DFT results

Formula & System & Method & Remark & Result \\
\hline
adsorbate-free Ru (0001) facet & C atom (bonded to 2 O and C) of intact adsorbed EtCOOH, 0.99 nm⁻² coverage & PBEsol ΔSCF on r2SCAN+rVV10 geometries & its lab check passed, but had no case like this & core-level C 1s binding energy (from the Fermi level, calibrated to one measured line) 287.43 eV \\
(101)-oriented α-cristobalite SiO2 with surface concentrations of 2.4 × 10¹⁴ OSi(CH3)3/cm² and 2.4 × 10¹⁴ OH/cm² & C atom (in a molecule with no bond to the surface; bonded to H and 2 C; one of 3 alike) of intact adsorbed pyridine, 0.61 nm⁻² coverage & HSE06 ΔSCF on r2SCAN+rVV10 geometries & its lab check passed, but had no case like this; one of several forms of this termination & core-level C 1s binding energy (from the vacuum level of the adsorbate-free surface, calibrated to one measured line) 290.51 eV \\
Mo(110), with half a layer of O in threefold hollows (2×1) & C atom (bonded to 3 H and Al; one of 2 alike) of intact adsorbed AlMe3, coverage 0.89 per nm² & RPBE ΔSCF on r2SCAN+rVV10 geometries & its lab check passed, but had no case like this; at best metastable, as a reacted form is lower & core-level C 1s binding energy (from the Fermi level, calibrated to one measured line) 283.16 eV \\
fluorine-passivated Si(100)-2×1 surface with a single F on every dimer atom & C atom (in C2H6In; bonded to 3 H and In; one of 2 alike) of reacted InMe3 (split into C2H6FIn (with F from the slab, with no bond to the surface) and CH3 (on Si)), 0.85 nm⁻² coverage & PBEsol ΔSCF on r2SCAN+rVV10 geometries & its lab check passed, but had no case like this; other products may be lower & core-level C 1s binding energy (from the vacuum level of the adsorbate-free surface, calibrated to one measured line) 289.83 eV \\
fluorinated monoclinic HfO2(-111) surface (18.3 F/nm²) & C atom (bonded to 2 H, O and C) of intact adsorbed EtOH, 0.76 nm⁻² coverage & HSE06 ΔSCF on r2SCAN+rVV10 geometries & its lab check passed, but had no case like this; the surface is metastable, as it has a lower form; a bond of the surface opens & core-level C 1s binding energy (from the vacuum level of the adsorbate-free surface, calibrated to one measured line) 292.97 eV \\